First-principles data

Within LAK, orthorhombic Nb3B4 [No. 71] (ε_biax = +2% in the (100) plane, all other strains zero) is found to have a mean density of states in a window of roughly ±0.2 eV centred on E_F of 0.293 states/eV per atom.
Ca5In4Al [P4/mmm] (on the lattice of Ca5Mg4Al) was studied in LDA, where its mean density of states in a window of roughly ±0.2 eV centred on E_F equals 0.493 states/eV per atom.
Within r2SCAN, trigonal Ag8Li [No. 164] (-2.25% strain along the [0001] axis, no transverse cell relaxation) is found to have a mean density of states in a window of roughly ±0.2 eV centred on E_F of 0.261 states/eV per atom, a strain energy per atom of 4.501 meV/atom and an applied uniaxial stress (σ > 0 for tension) of -3.606 GPa.
Within MS1, SrNbF6 [Fm-3m] (remark: doubtful: the average over energy may be far from the value at the Fermi level itself, and can even change the other way) is found to have a mean density of states in a window of roughly ±0.2 eV centred on E_F of 1.839 states/eV per atom.
Within r2SCAN, orthorhombic La5P4S [No. 71] is found to have a mean density of states in a window of roughly ±0.2 eV centred on E_F of 0.229 states/eV per atom, a Hill shear modulus of 47.27 GPa, a Hill Young's modulus E_H of 117.9 GPa, a ν (Hill average) of 0.247, a polycrystalline longitudinal sound velocity of 5.233 km s⁻¹ and a transverse acoustic velocity v_T in polycrystalline form of 3.032 km s⁻¹.
V3IrN [Pm-3m] was studied in HSE06, where its mean density of states in a window of roughly ±0.2 eV centred on E_F equals 0.474 states/eV per atom.
trigonal V3S2Te4 [No. 156] was studied in GAM, where its mean density of states in a window of roughly ±0.2 eV centred on E_F equals 0.545 states/eV per atom, its spin polarisation of the electronic states near the Fermi level equals -10.59 % and its maximum site-projected spin moment equals 1.490 Bohr magnetons.
Within HSE06, α′-Ag3In is found to have a mean density of states in a window of roughly ±0.2 eV centred on E_F of 0.249 states/eV per atom and an average Fermi velocity of 14.62 10⁵ m/s.
trigonal TiPt2S2Se4 [No. 164] was studied in GFN1-xTB (tight binding) (remark: doubtful: it relaxed to a cell whose proportions differ from the given one's by over 8%), where its mean density of states in a window of roughly ±0.2 eV centred on E_F equals 1.197 states/eV per atom.
Within PBEsol, orthorhombic TiTaCo4Ni2 [No. 25] is found to have a mean density of states in a window of roughly ±0.2 eV centred on E_F of 0.870 states/eV per atom, a spin polarisation of the electronic states near the Fermi level of -41.89 %, a maximum site-projected spin moment of 0.843 Bohr magnetons, a magnetocrystalline anisotropy energy (positive for an easy axis) of -0.012 meV/atom, a magnetocrystalline anisotropy energy density (positive for an easy axis) of -0.169 MJ/m³ and an orbital magnetic moment μ_L of the most magnetic species of 0.029 Bohr magnetons.
Within rVV10, orthorhombic LiAu4 [No. 71] is found to have a mean density of states in a window of roughly ±0.2 eV centred on E_F of 0.285 states/eV per atom.
Within HSE03, FeMg6Ge2 [P-62m] (-1.5% biaxial strain in the (11-20) plane) is found to have a mean density of states in a window of roughly ±0.2 eV centred on E_F of 0.284 states/eV per atom, a spin polarisation of the electronic states near the Fermi level of -20.52 % and a maximum site-projected spin moment of 3.116 Bohr magnetons.
orthorhombic NbWRu2Rh2 [No. 44] (lattice fixed to that of NbWRu2Co2) was studied in HSE06, where its mean density of states in a window of roughly ±0.2 eV centred on E_F equals 0.894 states/eV per atom.
Within LDA, rhombohedral ordered Ga0.6Al0.4P0.2Sb0.8 [No. 160] (under uniaxial strain of -3.6% in the [11-20] direction) is found to have a mean density of states in a window of roughly ±0.2 eV centred on E_F of 0.027 states/eV per atom.
hexagonal Zr3O [No. 182] was studied in r²SCAN+rVV10, where its mean density of states in a window of roughly ±0.2 eV centred on E_F equals 0.642 states/eV per atom.
WB4 [Immm] (+1.12% shear strain between [100] and [010]) was studied in r2SCAN, where its mean density of states in a window of roughly ±0.2 eV centred on E_F equals 0.077 states/eV per atom, its strain energy per atom equals 1.041 meV/atom and its τ_shear equals 3.489 GPa.